First-principles data

CoNiAgIr (space group Pmm2), -0.5% uniaxial strain along [010]
functional: r2SCAN
remark: without LO-TO splitting
highest zone-center phonon: 248 cm⁻¹

KNa2Au3As2 (space group R-3m)
functional: PBEsol+D3
volume: 22.9 Å³ per atom

Lu2C3N6 (space group C2/m)
functional: PBEsol
shear modulus (Hill average): 51.41 GPa
Young's modulus (Hill average): 134.4 GPa
Poisson's ratio (Hill average): 0.308
longitudinal speed of sound in a polycrystal: 5.553 km/s
transverse speed of sound in a polycrystal: 2.927 km/s

ScTi2InC (space group P4/mmm)
functional: optB88-vdW
remark: without LO-TO splitting
highest zone-center phonon: 597 cm⁻¹